First-principles data

r2SCAN gives a hexagonal zinc metatitanate(0001) slab an ionization potential of 6.6 eV.
r2SCAN gives a GdNaO$_{6}$Ti$_{2}$(010) slab in Pmn2$_{1}$ an ionization potential of 6.9 eV.
r2SCAN predicts that a paraelectric dipotassium selenate(001) slab has an ionization potential of 5.8 eV.
r²SCAN+rVV10 predicts that a chalcopyrite-type zinc silicon diphosphide(110) slab has an ionization potential of 5.8 eV.
r2SCAN predicts that a S$_{3}$SeSr$_{4}$(31$\bar{1}$) slab in C2/m has an ionization potential of 4.7 eV.
r²SCAN+U gives a Mo$_{3}$Ni$_{2}$O$_{8}$(11$\bar{2}$0) slab in P6$_{3}$mc an ionization potential of 5.8 eV.
r²SCAN+rVV10 predicts that a Li$_{2}$SO$_{4}$·H$_{2}$O(001) slab in P2$_{1}$ has an ionization potential of 7.3 eV.
r²SCAN+rVV10 predicts that the (0001) surface of AlGeTe3 in P-31m has an ionization potential of 5.6 eV.
r²SCAN+rVV10 gives the (100) facet of germanium(II) telluride (GeTe) in Pnma an ionization potential of 4.5 eV.
r2SCAN predicts that a calcite-type indium(III) borate(10$\bar{1}$4) slab in R$\bar{3}$c has an ionization potential of 7.1 eV.
r²SCAN+rVV10 predicts that a N$_{3}$NaSi$_{2}$(110) slab in Cmc2$_{1}$ has an ionization potential of 4.6 eV.
r2SCAN predicts that the (0001) facet of akimotoite (magnesium metasilicate) has an ionization potential of 5.2 eV.
r2SCAN gives an AlIS(001) slab in P2$_{1}$/m an ionization potential of 5.8 eV.
r²SCAN+rVV10 predicts that the (0001) facet of yttrium triiodide (YI$_{3}$) in R$\bar{3}$ has an ionization potential of 6.8 eV.
r²SCAN+rVV10 gives the (010) surface of ZrSnF6 in P2/c an ionization potential of 6.5 eV.
r2SCAN predicts that the (110) surface of LiZnP in F-43m has an ionization potential of 4.2 eV.
r²SCAN+rVV10 predicts that a 2H-niobium(IV) sulfide(0001) slab has an ionization potential of 6.3 eV.
r²SCAN+rVV10 gives an AlTe$_{3}$Y(010) slab in Ama2 an ionization potential of 5.7 eV.
r2SCAN gives the (110) surface of SrCa2Ti2O7 in I4/mmm an ionization potential of 6.1 eV.
r2SCAN predicts that a BaO$_{2}$Sr(100) slab in Fd$\bar{3}$m has an ionization potential of 3.5 eV.
r²SCAN+rVV10 gives a Cd$_{5}$OS$_{4}$(001) slab in P2$_{1}$ an ionization potential of 6.5 eV.
r2SCAN gives a Cu$_{2}$O$_{7}$Sr$_{2}$TlY(103) slab in P4/mmm an ionization potential of 5.2 eV.
r2SCAN predicts that the (102) surface of ZnBeGe2N4 in I-42m has an ionization potential of 6.0 eV.
r2SCAN predicts that a CuLaNb$_{2}$O$_{7}$(100) slab in P4/mmm has an ionization potential of 4.7 eV.